Computed values

| crystal | case | theory | remark | conduction band discontinuity, Ec(PtSe₂) − Ec(polar layer) [eV] | EC of PtSe₂ relative to E_vac on the polar-layer side of the stack [eV] |
|---|---|---|---|---|---|
| monolayer PtSe2 on a polar monolayer of α-In2Se3-type Al2Se3 | 1×1 on 1×1 cells, the polar layer strained to fit, the polar layer's dipole towards PtSe2, which lies on its fourfold side | r²SCAN+rVV10 | not checked against measurements | -1.376 | -6.177 |